Calculated properties

a-InGaZnO₄ (cooling rate 3 K/ps), O atom (bonded to 2 In and 2 Zn; 3.68 Å from the defect) at an O vacancy holding two H (charge 0; as two H on metals; the missing O was bonded to 2 In and 1 Ga; nearest metals Ga at 1.9 Å, In at 2.0 Å, In at 2.5 Å, Zn at 3.1 Å and Ga at 3.4 Å) by LAK on r²SCAN geometries (remark: such values missed their lab check; a learned potential made the glass) => ¹⁷O NMR quadrupolar coupling parameter C_Q -1.46 MHz